DFT results

compound; space group; theory; minimum Nb–Cr interatomic distance [angstrom]; minimum W–Cr interatomic distance [angstrom]
NbWCr2; Fm-3m, No. 225; r²SCAN; 2.64; 2.64